DFT results

When a parallel bilayer of H-WTe2 on SnS2 in AbC CaC stacking (site order bottom to top, uppercase = anion, coherently strained layers) is calculated with HSE06-D3(BJ) on r²SCAN+rVV10 geometries (remark: not checked against measurements; sensitive to the layer spacing, which this method didn't relax), the energy relative to AbC AbA stacking is 135.54 meV per unit cell.